Calculated properties

| Crystal | Space group | System | Method | Mean electron effective mass [electron masses] |
|---|---|---|---|---|
| CdGeCl6 | R-3 | - | optB86b-vdW | 0.47 |
| MgLa2HfO6 | No. 146 | - | PBEsol | 2.20 |
| Li3SbO4 | No. 139 | - | r2SCAN | 0.63 |
| Pb2ScBiO6 | No. 225 | - | TASK | 0.48 |
| Ga2CS | No. 122 | - | TASK | 0.34 |
| orthorhombic Sb2S3 | - | +2.25% shear, axes [001] and [010] | LDA | 0.40 |
| LiPbCoH6 | No. 156 | - | LDA | 1.10 |
| La4Ti3O12 | R-3 | - | PBEsol | 1.60 |